DFT results

gamma′-TaCo3, (311) surface plane, 6.5 Å film by optB88-vdW -> density of states within about 0.2 eV of the Fermi level 1.157 states/eV per atom, spin polarisation near the Fermi level -48.90 %, largest spin moment on one atom 1.413 μB
Mg2ZnO3 [No. 40], (010) surface plane, 7.9 Å film by r²SCAN -> computed smallest direct gap 2.888 eV
CaAg2GeS4 [No. 23] by PET-OMAD-S (machine-learned potential) -> lowest optical phonon at the zone centre (negative if imaginary) 57.64 cm⁻¹
Co [No. 191], (10-11) surface plane, 9.8 Å film by r²SCAN -> work function 4.84 eV [experiment: Co (phase not stated): work function 5 eV (typical literature value)]
Fe3Co2Ni3 [No. 156], Mn_Fe (site 1 of 3), 16.7% Mn by r²SCAN -> density of states within about 0.4 eV of the Fermi level 0.906 states/eV per atom, spin polarisation near the Fermi level -69.00 %, net spin moment of the cell 29.27 μB, largest spin moment on one atom 3.452 μB
SrLaBiZrO6 [No. 146] by DD-RSH-CAM -> computed band gap 5.40 eV
Ti3MoAl2 [No. 164] by EAM (force field) -> elastic constant C44 24.77 GPa, Poisson's ratio (Hill average) 0.365, longitudinal speed of sound in a polycrystal 5.611 km/s, transverse speed of sound in a polycrystal 2.586 km/s, elastic Debye temperature 332.9 K
BaCu2Sb2Se6 [P-1], (010) surface, 6.8 Å film by LDA -> electron affinity 4.70 eV
Cs2CuAuI6 [I4/mmm] by PET-OMat-S+D3(BJ) (machine-learned potential) -> lowest optical phonon at the zone centre (negative if imaginary) 17.01 cm⁻¹
Sr2Sn2SeS3 [Cm] by PET-OMAD-S (machine-learned potential) -> highest zone-centre vibration of the computed cell 232.2 cm⁻¹, energy of mixing from SrSnS2 and SrSnSe2 in the Cm structure -6.564 meV/atom
ZrIrRhIn [No. 119], Vac_Rh^0, 32-atom cell by r²SCAN -> density of states within about 0.4 eV of the Fermi level 0.345 states/eV per atom
Rb2MoOBr5 [No. 107] by HSE -> computed widest gap near the Fermi level 2.453 eV, computed gap between filled and empty levels 2.453 eV, largest spin moment on one atom 0.482 μB